DFT results

Task: estimate the r²SCAN+rVV10 result for a Ru(10-10) [P6$_3$/mmc]/GdTaO$_4$(001) [P2/c] stack.
Answer: minimum interfacial distance 2.00 angstrom and interface dipole 0.00 eV

Q: What does r²SCAN+rVV10 give for a TiSi$_2$(001) [Fddd]/BaCu$_2$O$_2$(001) [I4$_1$/amd] stack?
A: The minimum interfacial distance is 1.86 angstrom and the interface dipole is 2.19 eV.

Q: What does r²SCAN+rVV10 give for a BaMoO$_3$(111) [Pm-3m]/TeO$_3$(0001) [R-3c] stack?
A: The minimum interfacial distance is 1.75 angstrom and the interface dipole is -2.32 eV.

Task: estimate the r²SCAN+rVV10 result for Fm-3m LaMg3(111) on P63/mmc MoS2(0001).
Answer: minimum interfacial distance 2.59 angstrom and interface dipole -1.17 eV

Task: estimate the r²SCAN+rVV10 result for a TiGe$_2$(001) [Fddd]/Nb$_2$O$_5$(100) [C2/c] stack.
Answer: minimum interfacial distance 1.91 angstrom and interface dipole -1.30 eV

Task: estimate the r²SCAN+rVV10 result for a Co$_2$B(211) [I4/mcm]/SbI$_3$(10-11) [R-3] stack.
Answer: minimum interfacial distance 2.49 angstrom and interface dipole -0.20 eV

Q: What does r²SCAN+rVV10 give for a HfIr$_3$(100) [Pm-3m]/Hg$_2$GeSe$_4$(001) [I-4] stack?
A: The minimum interfacial distance is 2.46 angstrom and the interface dipole is -0.12 eV.

Q: What does r²SCAN+rVV10 give for a Ti$_3$InN(100) [Pm-3m]/AgAlO$_2$(10-10) [P6$_3$/mmc] stack?
A: The minimum interfacial distance is 2.06 angstrom and the interface dipole is -0.64 eV.

Q: What does r²SCAN+rVV10 give for a WS$_2$(0001) [P6$_3$/mmc]/BaAu$_2$P$_4$(001) [Fddd] stack?
A: The minimum interfacial distance is 2.89 angstrom.

Task: estimate the r²SCAN+rVV10 result for a SrNbO$_3$(100) [Pnma]/Si$_3$Ge(112) [P-4m2] [diamond structure (110)] stack.
Answer: minimum interfacial distance 2.54 angstrom and interface dipole -1.26 eV

Task: estimate the r²SCAN+rVV10 result for a Hf$_3$Ge$_2$(100) [P4/mbm]/NiSi$_3$P$_4$(100) [I-42m] stack.
Answer: minimum interfacial distance 2.42 angstrom and interface dipole -1.50 eV

Q: What does r²SCAN+rVV10 give for a LaP(100) [Fm-3m]/Ba$_2$In$_2$O$_5$(100) [Ima2] stack?
A: The minimum interfacial distance is 2.13 angstrom.

Q: What does r²SCAN+rVV10 give for a Ti$_5$Si$_3$(0001) [P6$_3$/mcm]/Cs$_2$SnCl$_6$(111) [Fm-3m] stack?
A: The minimum interfacial distance is 2.36 angstrom and the interface dipole is -1.26 eV.

Task: estimate the r²SCAN+rVV10 result for a Ti$_2$C(100) [Fd-3m]/CaHCl(001) [P4/nmm] stack.
Answer: minimum interfacial distance 2.66 angstrom and interface dipole 0.73 eV

Task: estimate the r²SCAN+rVV10 result for a Ho(10-10) [P6$_3$/mmc]/Ba$_3$GeO(010) [Pnma] stack.
Answer: minimum interfacial distance 2.11 angstrom and interface dipole 1.73 eV

Q: What does r²SCAN+rVV10 give for a TiSi(210) [Pnma]/HgI$_2$(001) [P4$_2$/nmc] stack?
A: The minimum interfacial distance is 2.66 angstrom and the interface dipole is -0.50 eV.

Q: What does r²SCAN+rVV10 give for a Cr$_3$C$_2$(001) [Pnma]/CaNb$_2$O$_6$(100) [Pbcn] stack?
A: The minimum interfacial distance is 1.78 angstrom and the interface dipole is 4.46 eV.

Task: estimate the r²SCAN+rVV10 result for a PtSn$_2$(111) [Fm-3m]/PbTiO$_3$(210) [P4mm] stack.
Answer: minimum interfacial distance 2.08 angstrom and interface dipole 0.49 eV

Task: estimate the r²SCAN+rVV10 result for Fm-3m Co(100) on Pna21 LiB3O5(100).
Answer: minimum interfacial distance 2.10 angstrom and interface dipole 0.24 eV

Task: estimate the r²SCAN+rVV10 result for Pm-3m LaMg(110) on Pmc21 ScAlN2(110) [wurtzite (10-10)].
Answer: minimum interfacial distance 2.29 angstrom and interface dipole 1.02 eV

Task: estimate the r²SCAN+rVV10 result for a Ta$_3$AlC$_2$(0001) [P6$_3$/mmc]/InGaP$_2$(112) [P-4m2] [zincblende (110)] stack.
Answer: minimum interfacial distance 2.46 angstrom and interface dipole 0.68 eV

Q: What does r²SCAN+rVV10 give for a RuAl(110) [Pm-3m]/MgPdF$_6$(01-12) [R-3] stack?
A: The minimum interfacial distance is 1.74 angstrom and the interface dipole is -2.84 eV.

Task: estimate the r²SCAN+rVV10 result for a HoAs(100) [Fm-3m]/BAs(110) [F-43m] stack.
Answer: minimum interfacial distance 2.22 angstrom and interface dipole -0.92 eV

Task: estimate the r²SCAN+rVV10 result for a PdCoO$_2$(01-12) [R-3m]/ScCl$_3$(0001) [R-3] stack.
Answer: minimum interfacial distance 2.91 angstrom and interface dipole 0.34 eV